Ti3NbPd2 in P4/mmm by BEEF-vdW → density of states within about 0.2 eV of the Fermi energy 1.359 states/eV per atom